Simulation summary

compound & method & remark & result \\
\hline
MoO2Cl* → MoO2* + Cl* on Mo(321) & harmonic transition-state theory on optB88-vdW//rev-vdW-DF2 & the same calculation in rev-vdW-DF2 missed its lab check on barriers & base-10 logarithm of the forward reaction rate constant in s⁻¹ at 200 °C 10.3; base-10 logarithm of the forward reaction rate constant in s⁻¹ at 300 °C 10.7; base-10 logarithm of the forward reaction rate constant in s⁻¹ at 400 °C 11.0; log10 of the reverse rate coefficient in s⁻¹ per surface site at 300 °C, for unit coverages of the reacting species 2.7 \\
step in which adsorbed Ru(CH2CHCHCH2) and adsorbed O react to give adsorbed Ru(CH2CHCCH2) and adsorbed OH on Ru(10-15) & harmonic transition-state theory on r2SCAN+rVV10//rev-vdW-DF2 & the same calculation in rev-vdW-DF2 missed its lab check on barriers & lg(k_f/s⁻¹) at 200 °C, site-normalised, unit coverages -8.8; lg(k_f/s⁻¹) at 300 °C, site-normalised, unit coverages -5.0; lg(k_f/s⁻¹) at 400 °C, site-normalised, unit coverages -2.3; log10 of the reverse rate coefficient in s⁻¹ per surface site at 300 °C, for unit coverages of the reacting species -0.8 \\